At the LAK on r²SCAN geometries level, a Ga atom (bonded to 4 O at 1.77 to 1.88 Å) in a-InGaZnO4 at a low density of 5.53 g/cm³ (melt-quench model no. 7, without defects) (remark: such values missed their lab check; a learned potential made the glass) shows a ⁷¹Ga QCC (C_Q) of -24.2 MHz.